First-principles data

## Nb6AlIn (space group #200)
PET-MAD-S 1.6 (machine-learned potential) results
bulk modulus: 134 GPa

## Lu3NiGa2Al3 (space group #189)
SevenNet-l3i5 (machine-learned potential) results
bulk modulus: 88 GPa

## Cd7STe6 (space group #119)
PET-OMat-S (machine-learned potential) results
bulk modulus: 36 GPa

## Ta2CoAl4 (space group #8)
PET-OMat-S (machine-learned potential) results
bulk modulus: 132 GPa

## Ba4CuAgSi6 (space group #42)
r²SCAN results
bulk modulus: 57 GPa

## Mg2Sc3GaO8 (space group #166)
SevenNet-0 (machine-learned potential) results
bulk modulus: 143 GPa

## Sc4PdCu2Ga (space group #166)
PET-OMAD-S (machine-learned potential) results
bulk modulus: 94 GPa

## Ti2CoCu (space group I4/mmm)
PET-OMat-S (machine-learned potential) results
bulk modulus: 129 GPa

## Cs2TlCrF6 (space group #225)
LDA+U results
bulk modulus: 52 GPa

## La2CoN3 (space group #71)
MACE-MPA-0 (machine-learned potential) results
remark: doubtful: the cell is unstable against strain in DFT
bulk modulus: 143 GPa

## BBr3 (space group #176), under an applied pressure of 8 GPa
rev-vdW-DF2 results
bulk modulus: 50 GPa

## antiperovskite Sr3SnO (space group Pm-3m)
PBEsol results
bulk modulus: 49 GPa